Simulation summary

Within DFT (r2SCAN), layered hexagonal AlN co-doped with 8.33 cat% Li and 8.33 cat% Ta, held flat (fully relaxed Al40Li4Ta4N48 supercell, one special quasi-random structure) (remark: not checked against measurements) is found to have an E − Ewz of 81.9 meV per formula unit. Within rev-vdW-DF2, breakdown of RhCl(CO)2* into RhCl(CO)* and CO* on an Rh(211) surface carrying a preadsorbed H layer of 11.2 atoms per nm² (periodic surface cell of 1.07 square nanometres) (remark: the barrier may be too high, as the path starts above the reactants' lowest state) is found to have a r(Rh···C) of the scissile bond in the transition structure of 2.43 angstrom, an absolute value of the transition-state imaginary frequency, frozen slab of 110 cm-1, a net QTAIM charge on the adsorbate in the transition state of -0.47 e and a ZPE difference between transition state and initial state of -0.01 eV. a shorted capacitor of wurtzite Al0.67Sc0.33N (0001) between Pt(111) electrodes (8 cation planes thick, ordered alloy with zigzag chains of the rarer cation, fcc Pt strained to fit the film, abrupt single-domain model, with Ti in place of the metal of the electrode's first plane at its top interface, polarized toward the top interface) was studied in PBEsol on r²SCAN+rVV10 geometries (remark: not checked against measurements; an electrode reconstructed), where its change of the top interface's conduction-band barrier relative to the unmodified interface equals -1.28 eV. The reaction La-O + H2 → La-H + H-O of one molecule with one La-O bond in non-crystalline La2O3 (for one representative 2.41 Å La–O bond, attacked La coordinated by 7 O, leaving O by 3 La, at 104° and 122° to the breaking bond) was studied in PBE0-D3(BJ) on r²SCAN+rVV10 geometries (remark: a learned potential made the glass; the attacked bond doesn't fully break; the product is barely a minimum), where its calculated zone-center band gap of the transition-state supercell equals 5.34 eV and its calculated Γ–Γ gap of the periodic cell in the product configuration equals 5.22 eV.